DFT results

[DFT (PBEsol)] Sc3Cu4Si2 in P-62m: softest optical mode frequency at q = 0 (negative if unstable) = 132.1 cm⁻¹, phonon-limited basal-plane resistivity at 300 K = 27.59 μΩ-cm, c-axis electron-phonon resistivity at 300 K = 15.18 μΩ-cm, total EPC strength λ = 0.275, electronic mean free path ℓ at 300 K = 6.766 nm